Calculated properties

crystal  symmetry  system  functional  remark  result
LiNa$_3$H$_4$Te$_4$  P1, No. 1  -  r2SCAN  doubtful  hole conductivity effective mass (directional harmonic mean) 0.958 mₑ; arithmetic mean of the Voigt and Reuss shear moduli 2.64 GPa; isotropic Young's modulus in the Voigt–Reuss–Hill (VRH) scheme 7.27 GPa; Poisson's ratio (Hill) 0.380; longitudinal sound speed in the polycrystalline material 2.192 km/s
Nb2Os  P-3m1  -  PBEsol  -  V/N 16.1 Å³ per atom
Zn$_7$S$_6$Se  R3m, No. 160  -  Stillinger-Weber (force field)  without LO-TO splitting  highest-frequency Γ mode without LO–TO splitting 469 cm^-1
Pb$_3$ZnMg$_2$Se$_3$Te$_3$  P31m, No. 157  -  PBEsol  without LO-TO splitting  highest-frequency Γ mode without LO–TO splitting 238 cm^-1
LaSrPS  R3m, No. 160  -  PBEsol  -  formation enthalpy -1.81 eV/atom
indium aluminum oxide In$_3$AlO$_6$  P$\bar{6}$m2, No. 187  uniaxial ε_[11$\bar{2}$0] = +1.6%, ε$_⊥$ = 0  HSE06  -  average nearest-neighbor distance 2.025 Å; shortest center-to-vertex distance in the Al coordination polyhedron 1.835 Å; maximum first-shell bond length around aluminum 1.994 Å
rubidium silver copper sulfide RbAg$_2$CuS$_2$  I4/mmm, No. 139  -  optB88-vdW  doubtful: the gap is so narrow that the bands may be inverted  effective mass of electrons 0.20 mₑ
SrAg2Se2  P-3m1  -  PBEsol  -  softest optical mode frequency at q = 0 (negative if unstable) 49.64 cm^-1